AlAgZr [I4mm]
functional: HSE06 hybrid DFT
theoretical energy band gap: 0.0 eV